First-principles data

CCSD(T)//ωB97X-D3(BJ) predicts that the gas-phase dissociative ionization e⁻ + MgCp(vinyl) → MgCp + C2H3⁺ + 2 e⁻ (remark: not checked against measurements) has a 0 K thermochemical threshold energy of 11.74 eV.
optB88-vdW//rev-vdW-DF2 gives the reaction H2* → 2 H* on Al-terminated RuAl(100) precovered with 5.6 I per nm² (1.07 nm² cell) (remark: the same calculation in rev-vdW-DF2 missed its lab check on clean surfaces' barriers; a stray imaginary mode, so a lower structure may lie near) an activation energy from the adsorbed reactant of 0.98 eV.
r²SCAN+rVV10 gives the reaction Si-O + H2S → Si-SH + H-O of one molecule with one Si-O bond in glassy Si2N2O (single site chosen for a low-energy TS and product: bond length 1.63 Å, Si under attack bound to 3 O and 1 N, departing O bound to 2 Si with a bond angle of 120°) (remark: not checked against measurements; a learned potential made the glass) an energy of the unreacted molecule adjacent to the bond vs. the isolated molecule and guest-free glass of 0.06 eV.
rev-vdW-DF2 predicts that a bilayer of BiTeI (I-Bi-Te from the bottom) on BiTeI (Te-Bi-I from the bottom) sliding from AbC AcB to AbC BaC stacking (registry given bottom first, anions in caps) (remark: not checked against measurements; sensitive to the choice of valence shells) has an energy per unit area required to separate the layers of 13.63 meV/Å², an interlayer slip barrier of 17.82 meV per unit cell, a sliding energy barrier per unit area of 1.086 meV/Å² and a maximum lateral force per unit area during interlayer sliding of 220 MPa.
PBEsol on r²SCAN geometries gives an added P atom in a-Ir45Ta55 (starting positions at the largest voids, after relaxation, mean over sites) (remark: the same calculation in r2SCAN missed its lab check; a learned potential made the glass; single hops understate the barrier to diffusion) a min Em (single hop) of 1.02 eV.
rev-vdW-DF2 gives an ordered monolayer of the alkene C12H7F17 (Si-H* + R-CH=CH2 → Si-CH2CH2R*, R = 1H,1H,2H,2H-perfluorodecyl) on H–Si(110) (one H on each surface Si) (3.19 molecules/nm², 2 per cell) (remark: not checked against measurements) a monolayer formation energy per molecule from the uncoated substrate and the vapor (negative values favorable) of -2.06 eV and a ΔE_rxn per unit area (vs uncoated surface + gas, negative if exothermic) of -6.6 eV/nm².
HSE06 ΔSCF on r²SCAN+rVV10 geometries gives a C atom (bonded to 3 H and C) of intact adsorbed BuSH on pristine anatase TiO2(101) (surface coverage 0.86 nm⁻²) (remark: its lab check passed, but had no case like this) a C 1s core ionization energy (relative to the vacuum level of the surface with no adsorbate, calibrated using one experimental peak) of 290.15 eV.
r²SCAN-D4/SMD//B3LYP-D4 with no outer waters and a literature proton hydration energy predicts that the aqueous equilibrium [LaF2(H2O)6]⁺ ⇌ [LaF2(OH)(H2O)5] + H⁺ (remark: the same calculation in ωB97M-V/SMD missed its lab check; the method's mean absolute error on like measurements is 4.0 log units) has an acidity constant pK_a at 25 °C of 15.9.
optB86b-vdW on r²SCAN geometries gives Nb on Mo's site in MoN (Pnma) (rich limits set by the pure elements or spontaneous vacancies, ignoring other compounds) (remark: not checked against measurements; the perfect host can distort, which makes this less sure) a Nb impurity formation energy in the Mo-rich limit, referenced to bulk Nb of -1.17 eV and a Nb impurity formation energy in the N-rich limit, referenced to bulk Nb of -2.25 eV.
r²SCAN predicts that a freestanding (110) thin film (t = 1.14 nm) of cubic Cu (copper) (Fm-3m) (9-atomic-layer slab, ordered F adsorption on the top side at a coverage of 5.5 × 10¹⁴ atoms/cm², conduction along [1-10] at 300 K) (remark: not checked against measurements) has a conductance per unit width in the ballistic limit (Fermi energy shifted by -0.2 eV) of 11.6 G₀/nm, a conductance per unit width in the ballistic limit (Fermi energy shifted by -0.1 eV) of 12.9 G₀/nm, a conductance per unit width in the ballistic limit (Fermi energy shifted by +0.1 eV) of 12.3 G₀/nm and a conductance per unit width in the ballistic limit (Fermi energy shifted by +0.2 eV) of 11.0 G₀/nm.
CCSD(T)//ωB97X-D3(BJ) gives the gas-phase addition of GeH4 to MoO2Cl2 to form Mo(GeH3O)(OH)Cl2 (remark: not checked against measurements; its basis overbinds saddles with such heavy atoms, so the barrier is probably too low) an activation enthalpy at 298 K relative to the separated reactants on the singlet surface of 160.5 kJ/mol.
GGA-PBEsol gives the band of the skeletal bend at CH bonded to two C and two Ru (mixed with the skeletal bend at CH bonded to two C and Ru; Ru-C stretch of CH bonded to two C and Ru; one mode per cell) at the reacting site after the step RuCp2 → Ru(C5H5)* + C5H5* on pristine Ru(0001) slab (in-plane cell area of 1.0 nm²) (remark: not checked against measurements; the product may have lower forms) an out-of-plane IR intensity per cell of 0.1 km/mol.
LAK on r²SCAN geometries gives an O atom (bonded to 2 In and 1 Ga at 1.81 to 2.17 Å) in amorphous In-Ga-Zn oxide (In:Ga:Zn = 3:2:1) (defect-free, quenched sample 7) (remark: such values missed their lab check; a learned potential made the glass) a C_Q(¹⁷O) of 5.26 MHz.
optB88-vdW//rev-vdW-DF2 gives the elementary step Rh(acac)(CO)2* → Rh(CH3C(O)CHC(CH2)O)(CO)2* + H* on B-precovered Rh(211) (11.2 B/nm²) (1.78 nm² cell, acac: acetylacetonate) (remark: the same calculation in rev-vdW-DF2 missed its lab check on clean surfaces' barriers; it binds differently on the clean surface) a transition-state energy relative to that on the clean surface, both referenced to the gas phase of 0.69 eV.
GGA-PBEsol predicts that the band of the Si-O stretch of O bonded to Ga and Si (mixed with the Ga-O stretch of O bonded to Ga and Si; one mode per cell) at the reacting site after the step O-H* + SiMe3(NMe2) → O-SiMe3* + HNMe2 on amorphous InGaZnO4 surface with 6.9 OH groups per nm² (in-plane cell area of 1.2 nm²) (remark: one small patch, and a learned potential made the glass; the product may have lower forms) has an avg. bond length (stretching bonds) of 1.646 Å.
r²SCAN predicts that a Cu–N defect pair (CuGa–NAs) in zinc-blende gallium monoarsenide (F-43m) (lowest-energy structure taken separately for each charge) (remark: the spin is unsure) has a V_rel (q = 0) of -34.0 Å³, a rate of change of formation energy with (001) in-plane biaxial tensile strain at charge 0 of 176 meV/%, a strain sensitivity of the defect formation energy under [110] uniaxial tensile stress, signed minimum over orientations (q = 0) of 58 meV/% and a rate of change of the formation energy with uniaxial-stress tensile strain along [110], q = 0, highest value over orientations of 115 meV/%.